Computed values

[HSE06 on r²SCAN geometries] amorphous InGaZnO4, O atom (bonded to 3 In; to 4 In without the defect; 3.77 Å from the defect) at an O vacancy (charge +2; the missing O was bonded to 2 In and 2 Zn; nearest metals Zn at 2.2 Å, In at 2.4 Å, In at 2.4 Å, Ga at 3.0 Å and Zn at 3.5 Å) (remark: such values missed their lab check; a learned potential made the glass; includes a lasting rearrangement of the glass; the sign means little, as η is near 1): oxygen-17 quadrupolar coupling C_Q = 3.54 MHz